Computed values

one-shot HSE06 on r2SCAN+rVV10 orbitals and geometries predicts that a free-standing (010) film of 2 cation layers cut from non-polar orthorhombic (Pbcn) HfO2 (indexed on a 4.9 × 5.7 × 5.2 Å cell, bare) (remark: not checked against measurements; the k-mesh can miss a band edge) has a VBM depth below the mean vacuum level of the two faces of 8.28 eV, an electron affinity χ (two-surface average) of 2.51 eV and a calculated energy gap (counting any surface states) of 5.77 eV.
r2SCAN+rVV10 gives a substrate-free ZrO₂ film 3 cation layers thick, cut parallel to the (210) plane of the antipolar Pbca crystal (indexed on a 10.1 × 5.3 × 5.1 Å cell, bare) (remark: the same calculation in HSE06 missed its lab check; it may have no barrier to the lower form; only metastable; the k-mesh can miss a band edge) a bulk-based ionization potential (IP) of the surface with higher E_vac of 6.26 eV and an E_vac − E_VBM(bulk) on the side with the lower vacuum level of 6.01 eV.
HSE06 on r2SCAN+rVV10 geometries gives an isolated slab with 6 metal-atom layers built from bulk ferroelectric Pca21 Hf₀.₅Zr₀.₅O₂ in the (001) orientation (polar axis c, Hf and Zr in alternate planes, with 3 H2O taken up on each face and 1 × (H⁺ taken off on the positive face and H⁺ added on the negative face) per 26 Å² cell) (remark: this method missed its lab check; some molecules are loosely bound and turn easily; sensitive to the arrangement of H; the k-mesh can miss a band edge) an IP (bulk VBM, P⁺ surface) of 7.15 eV and an IP (bulk VBM, P⁻ surface) of 6.09 eV.